Computed values

Calculations on FeCrNb₂ (space group No. 123) with DFT-r2SCAN yield a mean spins by Hirshfeld partitioning (Cr) of 0.47 μB and a mean spins by Hirshfeld partitioning (Fe) of 1.72 μB.

Calculations on Sc4MnGa3 (space group R-3m) with r2SCAN + spin-orbit coupling yield an orbital moment μL of Mn for spins parallel to the c axis of 0.009 μB and a Mn orbital magnetic moment (spin quantization axis along a) of 0.016 μB.

With r2SCAN + spin-orbit coupling, we obtain for CrMn2Ni (space group P4/mmm) an orbital moment μL of Cr for spins parallel to the c axis of -0.012 μB, an orbital moment μL of Mn for spins parallel to the c axis of 0.010 μB, a Cr orbital magnetic moment (spin quantization axis along a) of -0.012 μB and a Mn orbital magnetic moment (spin quantization axis along a) of 0.010 μB.

Calculations on ordered MnFeNiGa₀.₅Al₀.₅ (space group No. 115) with r2SCAN + spin-orbit coupling yield a magnetocrystalline anisotropy constant of 0.084 MJ/m³, a magneto-crystalline anisotropy energy E_MCA of 0.010 meV per magnetic atom, a magnetic anisotropy field HK of 0.27 T, a κ (magnetic hardness) of 0.42 and a theoretical maximum energy product of 108 kJ/m³.

Calculations on a film of P4̄3m Cu₃TaSe₄(110) on Cmcm InBr(110) with r2SCAN+rVV10 yield a work of separation per unit area of 0.57 J m⁻² and a dipole potential step across the interface of 1.06 eV.

Calculations on p-type conduction in indium monosulfide (space group No. 187) with HSE06 + spin-orbit coupling yield a S (600 K, doping 1e+21 cm⁻³) of 48 μV K⁻¹.

Calculations on MgTiCoNi (space group F-43m) with r2SCAN + spin-orbit coupling yield a magnetocrystalline anisotropy constant of -0.19 MJ/m³ and a magneto-crystalline anisotropy energy E_MCA of -0.063 meV per magnetic atom.

With DFT-r2SCAN, we obtain for InPtRhLa (space group No. 187) a Vzz(Pt) of 6.69 ×10²¹ V/m² and a Pt quadrupolar asymmetry parameter ηQ of 0.00.

Calculations on AuCuPd₃ (space group No. 15) with DFT-r2SCAN yield a Vzz(Au) of -5.25 ×10²¹ V/m² and an Au quadrupolar asymmetry parameter ηQ of 0.34.

Calculations on anti-Th3P4-type Bi₃La₄ with r2SCAN+rVV10 yield a magnitude of e²qQ/h at the Bi site of 160 MHz and a highest NQR transition frequency for Bi of 26.7 MHz.

Calculations on electrons in LaTe2 (space group Pma2) with HSE06 + spin-orbit coupling yield a S (300 K, doping 1e+21 cm⁻³) of -33 μV K⁻¹.

Calculations on C32H34Cl4O6W2 (space group P-1) with r2SCAN+rVV10 yield a ⟨q_Bader⟩(H) of 0.03 e and a ⟨q_Bader⟩(C) of 0.11 e.

Calculations on TcCa₃O₆ (space group No. 148) with r2SCAN shifted to the HSE06 gap yield a direct optical absorption coefficient α at λ = 589 nm of 12 per μm.

With r2SCAN+rVV10 with HSE06 band edges, we obtain for a P3̄m1 SrMg₂Bi₂(101̄1)/F4̄3m SiGe(110) stack (remark: this method missed its lab check) a valence band step from SiGe to SrMg₂Bi₂ of 0.38 eV.

With DFT-r2SCAN, we obtain for FeThAsN (space group No. 129) a root mean square atomic displacement (N, ∥ c, 298 K) of 0.087 angstrom.

With r2SCAN+rVV10, we obtain for PaSe₄Br₆ (space group No. 2) an electron density-of-states effective mass of 10 m₀, an effective conduction band density of states (300 K) of 8.5e+20 per cm³, an energy difference from the first conduction band to the next with the same spin of 0.00 eV, a hole eff. mass of 17 m₀, a valence-band density-of-states effective mass of 9.5 m₀ and a 300 K effective density of valence-band states NV of 7.3e+20 per cm³.